{"formula": "amorphous HfO2 surface at a coverage of 6.7 OH per nm²", "case": "surface Hf atom (bonded to 5 O, and to O of the adsorbate; 2.4 Å below the adsorbate-free surface's top heavy atom) beside reacted HCHO (turned into CH3O2 (with OH from the slab, on Hf)), 0.84 nm⁻² coverage", "xc": "HSE06 ΔSCF on r2SCAN+rVV10 geometries", "remark": "its lab check passed, but had no case like this; one small patch, and a learned potential made the glass; its calibration, in a metal, may not carry over; other products may be lower; less sure for a transition metal in a compound", "core-level Hf 4f7/2 binding energy (from the vacuum level of the adsorbate-free surface, calibrated to one measured line) [eV]": 20.91}